First-principles data

| formula | space group | case | theory | remark | DOS near E_F (about ±0.4 eV) [states/eV per atom] |
|---|---|---|---|---|---|
| La3Co2In4 | P3 | Zn substituting for In (next to 3 In and 6 La), 1 in 12 | DFT (LDA) | doubtful: the result may owe much to the strain of another method's geometry | 0.839 |
| Mo2ReS5Te | Cm | Bi substituting for Te, 1 in 4 | HISS | - | 0.121 |
| Nb₂Mo₂CN₃ | P3m1 | vanadium dopant on a Nb site (site 2 of 2), 25% V | AM05 | - | 0.458 |
| Y₂Nb₁₆C₉ | R3m | far pair | hybrid DFT (HSE06) | - | 0.418 |